* a-In-Ga-O (cation ratio In:Ga = 1:2), O atom (bonded to 2 In and 1 Ga; to 2 In and 2 Ga without the defect; 3.37 Å from the defect) at an O vacancy (charge +2; the missing O was bonded to 3 Ga; nearest metals Ga at 1.9 Å, Ga at 2.1 Å, Ga at 2.4 Å, Ga at 3.1 Å and In at 3.3 Å): r²SCAN (remark: such values missed their lab check; a learned potential made the glass) ¹⁷O quadrupole coupling C_Q (eQV_zz/h) 4.27 MHz, electric-field-gradient (EFG) asymmetry η 0.79